crystal & symmetry & system & theory & result \\
\hline
Ca5MnSe6 & C2/m & neutral missing calcium atom (site 1 of 3), simulation box of 36 atoms & DFT-PBEsol & net spin magnetic moment per cell 13 μ_B; max. atomic spin moment ms 4.172 μ_B \\
(001)-oriented BaNiGa2 surface & Cmcm & 7.1 Å thick film & DFT-PBEsol & surface energy σ 0.94 J/m^2 \\